LDA predicts that monoclinic (P21/c) Hf0.5Zr0.5O2 with Sc on 3.12% of the cation sites and P on 3.12% of the cation sites (stress-free, one quasi-random Hf15Zr15ScPO64 cell) (remark: not checked against measurements) has a shortest edge of the pseudocubic cell of 5.081 Å, a middle edge of the pseudocubic cell of 5.123 Å and a longest edge of the pseudocubic cell of 5.255 Å.
HSE06 predicts that a missing Hf atom (V_Hf) in HfO2 (space group #29) (charge -3, spin 1/2, about C1 symmetry, nucleus: Hf with 7 O at 2.00 to 2.27 Å, 2.12 Å from the atom with the most spin) (remark: this charge is never the stable one; the electron may be partly the host's own; the isotropic part lacks core polarization) has a principal ¹⁷⁷Hf hyperfine value (smallest in size) of -21.1 MHz, a principal ¹⁷⁷Hf hyperfine value (middle in size) of -22.2 MHz and a principal ¹⁷⁷Hf hyperfine value (largest in size) of -23.7 MHz.
LAK on r²SCAN geometries gives an O atom (neighbours In at 2.10 Å (which has 4 O), In at 2.14 Å (6 O), In at 2.17 Å (5 O), In at 2.52 Å (6 O); 2.51 Å from the defect) at an O vacancy holding one H (charge 0; as H on metal; the missing O was bonded to 3 In; nearest metals In at 1.6 Å, In at 2.1 Å, In at 2.4 Å, In at 3.1 Å and In at 3.8 Å) in amorphous In2O3 (remark: not checked against measurements; a learned potential made the glass; this form is never the stable one in HSE06) an isotropic ¹⁷O hyperfine coupling of -64.9 MHz, a principal ¹⁷O hyperfine value (smallest in size) of -54.1 MHz, a principal ¹⁷O hyperfine value (middle in size) of -54.6 MHz and a principal ¹⁷O hyperfine value (largest in size) of -86.0 MHz.
PBEsol predicts that the band of the Si-O stretch of OH bonded to Hf and Si (one mode per cell) at the reacting site before the step O-H* + O-HfCl3* → (O)2HfCl2* + HCl (earlier: HfCl4 binds at O-H and loses Cl as HCl) on SiO2 (amorphous, surface OH: 4.1 nm⁻²) (1.5 nm² per periodic cell) (remark: not checked against measurements; one small patch, and a learned potential made the glass; rough, from few k-points) has an infrared intensity (per cell, summed over both in-plane directions) of 180 km/mol.